DFT results

Q: What does DFT (r2SCAN) give for ThCr2Si2-type SrCo₂P₂ (space group I4/mmm) (remark: the magnetic order is undecided)?
A: The magnetic moment per atom is 0.22 Bohr magnetons per atom.

Task: estimate the DFT (r2SCAN) result for elpasolite Cs2KInF6 (space group Fm-3m).
Answer: atomic volume 19.9 Å3/atom

Task: estimate the r2SCAN+U result for ScCrF₆ (space group R32).
Answer: shear modulus μ 34.1 GPa and Young's modulus of elasticity 69 GPa

Task: estimate the r2SCAN+U result for FeNbO₄ (space group I4₁md).
Answer: largest local moment 4.00 μB, saturation magnetic polarisation J_s 0.00 T and energy change from FM to the most stable non-FM ordering -79 meV per magnetic atom